Boltzmann equation in PBEsol gives CeThO4 (I41/amd) (temperature: 300) a PBEsol mean lattice thermal conductivity κ<sub>L</sub> at 300 K of 10.0 W/mK.
Boltzmann equation in PBEsol predicts that La1 O1 S1 (Cmce) has a PBEsol mean lattice thermal conductivity κ<sub>L</sub> at 300 K of 5.13 W/mK.
Boltzmann equation in PBEsol predicts that calcite-type indium borate (R-3c) (temperature: 300) has a PBEsol mean lattice thermal conductivity κ<sub>L</sub> at 300 K of 14.73 W/mK.